Computed values

At the a collision-limit estimate on PBE0-D3(BJ) level, the gas-phase reaction B(SiH3)Cl2 → BCl2 + SiH3 (remark: not checked against measurements) shows a log10 of an upper bound on the high-pressure rate constant in s⁻¹ (200 °C) of -20.6, a log10 of an upper bound on the high-pressure rate constant in s⁻¹ (300 °C) of -14.0 and a log10 of an upper bound on the high-pressure rate constant in s⁻¹ (400 °C) of -9.3. According to a collision-limit estimate on r2SCAN-D4//PBE0-D3(BJ), the gas-phase reaction Ru(tfac)2 → Ru(tfac) + tfac (tfac: trifluoroacetylacetonato) (remark: not checked against measurements; a ground state's spin is unsure) has a log10 of an upper bound on the high-pressure rate constant in s⁻¹ (200 °C) of -29.7, a log10 of an upper bound on the high-pressure rate constant in s⁻¹ (300 °C) of -20.7 and a log10 of an upper bound on the high-pressure rate constant in s⁻¹ (400 °C) of -14.5. At the a collision-limit estimate on ωB97M(2)//PBE0-D3(BJ) level, the gas-phase reaction AlCp3 → AlCp2 + Cp (remark: not checked against measurements) shows a log10 of an upper bound on the high-pressure rate constant in s⁻¹ (200 °C) of -10.5, a log10 of an upper bound on the high-pressure rate constant in s⁻¹ (300 °C) of -5.3 and a log10 of an upper bound on the high-pressure rate constant in s⁻¹ (400 °C) of -1.6. At the a collision-limit estimate on ωB97M(2)//PBE0-D3(BJ) level, the gas-phase reaction AlMeCl2(NHMe2) → AlMeCl2 + HNMe2 (remark: not checked against measurements) shows a log10 of an upper bound on the high-pressure rate constant in s⁻¹ (200 °C) of 1.4, a log10 of an upper bound on the high-pressure rate constant in s⁻¹ (300 °C) of 4.4 and a log10 of an upper bound on the high-pressure rate constant in s⁻¹ (400 °C) of 6.4. At the a collision-limit estimate on PBE0-D3(BJ) level, the gas-phase reaction Si(NHEt)(NMe2)3 → Si(NMe2)3 + NHEt (remark: not checked against measurements) shows a log10 of an upper bound on the high-pressure rate constant in s⁻¹ (200 °C) of -25.0, a log10 of an upper bound on the high-pressure rate constant in s⁻¹ (300 °C) of -17.0 and a log10 of an upper bound on the high-pressure rate constant in s⁻¹ (400 °C) of -11.4. According to a collision-limit estimate on PBE0-D3(BJ), the gas-phase reaction In(NCO)3 → In(NCO)2 + NCO (remark: not checked against measurements) has a log10 of an upper bound on the high-pressure rate constant in s⁻¹ (200 °C) of -18.3, a log10 of an upper bound on the high-pressure rate constant in s⁻¹ (300 °C) of -11.8 and a log10 of an upper bound on the high-pressure rate constant in s⁻¹ (400 °C) of -7.3. At the a collision-limit estimate on ωB97M-V//PBE0-D3(BJ) level, the gas-phase reaction SbMe2(NHMe) → SbMe2 + NHMe (remark: not checked against measurements) shows a log10 of an upper bound on the high-pressure rate constant in s⁻¹ (200 °C) of -8.1, a log10 of an upper bound on the high-pressure rate constant in s⁻¹ (300 °C) of -3.4 and a log10 of an upper bound on the high-pressure rate constant in s⁻¹ (400 °C) of -0.2. According to a collision-limit estimate on ωB97M-V//PBE0-D3(BJ), the gas-phase reaction ZnCl(OiPr) → Zn(OiPr) + Cl (remark: not checked against measurements) has a log10 of an upper bound on the high-pressure rate constant in s⁻¹ (200 °C) of -31.8, a log10 of an upper bound on the high-pressure rate constant in s⁻¹ (300 °C) of -23.3 and a log10 of an upper bound on the high-pressure rate constant in s⁻¹ (400 °C) of -17.3. At the a collision-limit estimate on CCSD(T)//PBE0-D3(BJ) level, the gas-phase reaction ZrH(OMe)3 → Zr(OMe)3 + H (remark: not checked against measurements) shows a log10 of an upper bound on the high-pressure rate constant in s⁻¹ (200 °C) of -17.2, a log10 of an upper bound on the high-pressure rate constant in s⁻¹ (300 °C) of -11.1 and a log10 of an upper bound on the high-pressure rate constant in s⁻¹ (400 °C) of -6.9. According to a collision-limit estimate on ωB97M-V//PBE0-D3(BJ), the gas-phase reaction HfBr → Hf + Br (remark: not checked against measurements; spin-orbit coupling is treated only roughly) has a log10 of an upper bound on the high-pressure rate constant in s⁻¹ (200 °C) of -28.1, a log10 of an upper bound on the high-pressure rate constant in s⁻¹ (300 °C) of -20.7 and a log10 of an upper bound on the high-pressure rate constant in s⁻¹ (400 °C) of -15.4. According to a collision-limit estimate on ωB97M(2)//PBE0-D3(BJ), the gas-phase reaction Sb(OiPr)3 → Sb(OiPr)2 + OiPr (remark: not checked against measurements) has a log10 of an upper bound on the high-pressure rate constant in s⁻¹ (200 °C) of -16.7, a log10 of an upper bound on the high-pressure rate constant in s⁻¹ (300 °C) of -10.2 and a log10 of an upper bound on the high-pressure rate constant in s⁻¹ (400 °C) of -5.7. According to a collision-limit estimate on ωB97M(2)//PBE0-D3(BJ), the gas-phase reaction TeMe(CF3) → TeMe + CF3 (remark: not checked against measurements; spin-orbit coupling is treated only roughly) has a log10 of an upper bound on the high-pressure rate constant in s⁻¹ (200 °C) of -6.4, a log10 of an upper bound on the high-pressure rate constant in s⁻¹ (300 °C) of -2.1 and a log10 of an upper bound on the high-pressure rate constant in s⁻¹ (400 °C) of 0.9.